DFT results

r2SCAN+rVV10 gives RhLaI in P-3m1 a D_calc of 6.49 g/cc, an energy relative to competing phases of 4 meV/atom, a cohesive energy of the solid of 5.04 eV/atom and a N(E_F) of 0.05 per eV per atom.
B3LYP predicts that Zr8BiPb7O24 in P1 has a D_calc of 7.63 g/cc and an energy relative to competing phases of 95 meV/atom.
r2SCAN+rVV10 gives Pb2Bi2Te5 in P-3m1 a D_calc of 7.84 g/cc, an energy relative to competing phases of 4 meV/atom and a cohesive energy of the solid of 3.01 eV/atom. In experiments on Pb2Bi2Te5 (Pb2Bi2Se5 type, P-3m1), the density is 8.1 g/cm³ (film, from lattice parameters, electron diffraction).
DFT-r2SCAN predicts that BaNiAl4 in Pmma has a D_calc of 4.05 g/cc, an energy relative to competing phases of 24 meV/atom, a cohesive energy of the solid of 3.92 eV/atom and a N(E_F) of 0.30 per eV per atom.